Compound & Symmetry & System & Functional & Remark & Result \\
\hline
Zr4WMn5 & P4/mmm & - & PET-OMat-S (machine-learned potential) & - & bulk modulus 150 GPa \\
brunogeierite (GeFe2O4) & - & (111)-plane biaxial strain: -3% & r2SCAN & - & magnetic moment 1.1 μ_B/atom \\
Sc2Ga4AlInO12 & C2 & -2% uniaxial strain along [100] & PBEsol & - & volume per atom 11 Å^3/atom \\
Sb4SSe3Te2 & R3m & - & sX-LDA & - & calculated band gap Eg 0.5 eV \\
Ti4CoCu8Al3 & P4/mmm & external pressure of 8 GPa & HSE06 & doubtful: the cell isn't fully relaxed & volume per atom 13 Å^3/atom \\
ZrAu4 & I4/m & - & EAM (force field) & without LO-TO splitting & ω_max(Γ) 147 cm^-1 \\
In7P2As4Sb & R3m & - & PET-OMAD-S+D3(BJ) (machine-learned potential) & - & elastic constant C44 20.81 GPa; Poisson's ratio (Voigt–Reuss–Hill average) 0.321; Vickers hardness (empirical model) 3.577 GPa; isotropic aggregate VP 4.013 km/s; isotropic aggregate VS 2.060 km/s; Debye temperature from elastic constants 228.0 K \\
SiTe2 & I4/mcm & - & rev-vdW-DF2 & - & volume per atom 36 Å^3/atom \\
URhGa5 & P4/mmm & - & PBEsol+SOC & - & calculated band gap Eg 0.0 eV \\
PuGe & Pnma & - & LDA & - & volume per atom 21 Å^3/atom \\
TaW3Mo4Ru4Pt4 & Immm & - & r2SCAN+SOC & - & calculated band gap Eg 0.0 eV \\
C6H6 & Pbca & (010)-plane biaxial strain: +0.75% & rVV10 & - & electron band mass 1.68 mₑ \\
MoP2 & Cmc21 & - & vdW-DF-cx & - & volume per atom 15 Å^3/atom \\
Cu2SiSe3 & Cc & (100)-plane biaxial strain: +1.5% & r2SCAN & - & volume per atom 21 Å^3/atom \\
CeBiTe & P4/nmm & (100)-plane biaxial strain: -4.5% & PBEsol & doubtful & density of states within about 0.2 eV of the Fermi energy 2.905 states/eV per atom \\
FeSi & F-43m & - & PBEsol & - & density of states within about 0.2 eV of the Fermi energy 1.554 states/eV per atom; mean Fermi velocity ⟨vF⟩ 1.983 10⁵ m/s; spin polarization near the Fermi level -67.90 %; largest single-site spin moment (m_max) 1.074 μB; energy relative to the P213 phase 1394 meV atom⁻¹ \\
Mn2B & I4/mcm & external pressure of 4 GPa & SCAN & - & density of states within about 0.2 eV of the Fermi energy 0.763 states/eV per atom \\
Ca4RuO6 & R-3c & - & r2SCAN & - & largest single-site spin moment (m_max) 1.487 μB \\
Ga2AsP & Pmc21 & - & PET-OMAD-S+D3(BJ) (machine-learned potential) & - & Hill-averaged shear modulus GH 41.66 GPa; Young's modulus (Voigt–Reuss–Hill average) 106.1 GPa; Poisson's ratio (Voigt–Reuss–Hill average) 0.273; Vickers hardness (empirical model) 6.291 GPa; isotropic aggregate VP 5.207 km/s; isotropic aggregate VS 2.910 km/s \\
YbFeIn5 & P4/mmm & - & r2SCAN & not the ground state & cell length a 4.631 Å; lattice parameter c 7.492 Å; density 8.300 g/cm3; average nearest-neighbour interatomic distance 2.893 Å \\
Si3Te4 & R-3m & - & rev-vdW-DF2 & - & calculated band gap Eg 0.0 eV \\
LiLaAu2Zn2 & C2/m & - & r2SCAN & - & density 9.371 g/cm3; average nearest-neighbour interatomic distance 2.761 Å; cell length a 7.809 Å; lattice parameter b 4.508 Å; lattice parameter c 6.751 Å; lattice parameter β (conventional cell) 90.01 ° \\
IrPb2 & Fm-3m & - & RPA@r2SCAN & - & ΔEf 0.1 eV atom⁻¹ \\
L12 PtNi3 & Pm-3m & spins ferromagnetic & BLYP+SOC & - & calculated band gap Eg 0.0 eV \\
Pt5NiPdSi2 & I-4m2 & (001)-plane biaxial strain: +1% & rMS-RPBEl & - & density of states within about 0.2 eV of the Fermi energy 0.682 states/eV per atom \\
Sc2InSe & R3m & lattice parameters set to Sc2InS values & r2SCAN & - & average nearest-neighbour interatomic distance 2.717 Å; average Se-site bond length (6 nearest neighbors) 2.621 Å \\
Cs2BaZn2S4 & C2/m & - & PBEsol+U & doubtful & harmonic average of the effective mass of holes over crystal directions 0.949 mₑ \\
Cu4Sn & R-3m & - & PET-OMat-S (machine-learned potential) & - & ΔEf 0.3 eV atom⁻¹ \\
Mo2Co3Al & P4/mmm & - & PBEsol & - & ΔEf -0.2 eV atom⁻¹ \\
Be8CoIrAl2 & P-4m2 & at 3 GPa & HSE06 & - & ΔV/V0 -1.585 % \\
Fe5Pt6Pd & Cmmm & - & r2SCAN & - & magnetic moment 1.6 μ_B/atom \\
AgCu2Cl4 & P-42m & - & LAK & doubtful: the average over energy may be far from the value at the Fermi level itself, and can even change the other way & density of states within about 0.2 eV of the Fermi energy 1.097 states/eV per atom \\